{"formula": "La4O4SeS2", "sg": "Amm2", "xc": "r2SCAN shifted to the HSE06 gap", "refractive index at long wavelengths": 2.33, "electronic permittivity": 5.41, "refractive index at 589 nm": 2.46, "birefringence at long wavelengths": 0.410, "birefringence at 589 nm": 0.571, "Abbe number": 12}
{"formula": "FeNi2Cu", "sg": "I4/mmm", "xc": "r²SCAN", "shear modulus [GPa]": 83.2, "Young's modulus [GPa]": 219, "Poisson ratio": 0.31, "density [g/cm³]": 8.89, "hydrostatic bulk modulus [GPa]": 196, "universal anisotropy index": 2.0}